Simulation summary

MgY2C2(11-20) surface (P-6m2), 7.5 Å film by DFT (PBEsol) → surface energy per unit area 1.28 J/m^2
HfGe2 (Cmcm), neutral Hf vacancy, 30-atom cell by DFT (PBEsol) → density of states within about 0.4 eV of the Fermi energy 0.270 states/eV per atom
β-SrSi2 (I41/amd) by TPSS → density of states within about 0.4 eV of the Fermi energy 0.293 states/eV per atom
alpha-Sr2VO4 (I4/mmm), (001) surface, 19.2 Å film by r2SCAN meta-GGA → density of states within about 0.2 eV of the Fermi energy 0.332 states/eV per atom, spin polarisation in the vicinity of the Fermi level 97.50 %, maximum spin magnetic moment on a single atom 1.019 μ_B
Li6AgZn(10-10) surface (R-3m), 3.9 Å film by DFT (PBEsol) → surface energy per unit area 0.66 J/m^2
WPt6Al6 (Cm) by LAK → density of states within about 0.4 eV of the Fermi energy 0.359 states/eV per atom
ordered GeS0.2Te0.8 (Cm) by DFT (PBEsol) → shortest nearest-neighbor distance 2.485 Å
Cd4Se3S (Pm-3m), neutral Se-on-S antisite, 32-atom cell, from the pure elements by RPBE+D3 (remark: doubtful: it includes the strain energy of another functional's geometry) → energy of formation 0.08 eV
WPtNi (Imm2) by DFT-LDA → density of states within about 0.2 eV of the Fermi energy 0.581 states/eV per atom, average Fermi velocity 4.586 10⁵ m/s
zincblende indium nitride(110) surface, 8.9 Å film by TPSS → EA 4.61 eV [lab value: InN (P63mc): electron affinity = 5.8 eV (approximate)]
Al4C3 (aluminum carbide) (C2/m), Pb at the Al position (site 1 of 2), under +1.2% of biaxial strain in the (11-20) plane, 1 in 16 by r2SCAN meta-GGA (remark: doubtful: it includes the strain energy of another functional's geometry) → ΔE_sub 5.84 eV
Ta3WN4 (P-6m2), vanadium at the Ta position (site 2 of 2), 1 in 12 by r2SCAN meta-GGA → density of states within about 0.4 eV of the Fermi energy 0.262 states/eV per atom
ordered Sn1.5Ge1.5N4 (Imm2), Ga at the Ge position (4-fold site), 1 in 6 by PET-OMAD-S (machine-learned potential) → ΔE_sub -0.07 eV
ZnSiO3 (zinc metasilicate) (C2/m), (100) face, 5.0 Å film by revPBE → EA 4.15 eV
ordered Cd0.75Zn0.25S0.25Se0.75 (R3m), neutral Se monovacancy, 32-atom cell, from the pure elements by vdW-DF-cx (remark: doubtful: it includes the strain energy of another functional's geometry) → energy of formation 3.08 eV
PtNi2, thin (001)-oriented layer, about 12 Å thick ({110} on the underlying cubic axes), with Pd for the outermost Ni by DFT-LDA → E_vac − E_F 5.29 eV
Ga2AlPAs2 (P3m1), (11-20) surface, 10.0 Å film by DFT (PBE) → EA 4.27 eV
Cs2PbO3 (Cmcm), N at the O position (3-fold site), 16.7% N by HSE06 hybrid DFT (remark: doubtful) → computed largest energy gap near the Fermi level 1.993 eV
layered LiCoO2 (R-3m), (11-20) surface, 7.1 Å film by CHGNet 0.3.0 (machine-learned potential) → surface energy per unit area 0.79 J/m^2
PtAgMg (Imma) by WC → density of states within about 0.4 eV of the Fermi energy 0.405 states/eV per atom
PtGe2 (Pnnm), neutral Pt vacancy, 24-atom cell, Pt-rich by DFT (PBEsol) → energy of formation 2.51 eV
BiSbTe3 (R3m), two-dimensional crystal, 3 layers by PBE+D3(BJ) (remark: doubtful) → EA 4.35 eV
ordered Hf0.5Zr0.5N (P4/mmm), neutral N monovacancy (next to 4 Hf and 2 Zr), 32-atom cell by DFT (PBE) → mean radial shift ⟨Δr⟩ of the defect's first neighbours (negative if inward) 0.011 Å, maximum displacement of a host atom from its unrelaxed position 0.042 Å
TiGeO4(100) surface (Cmmm), 12.8 Å film by B3LYP → computed band gap E_g 3.51 eV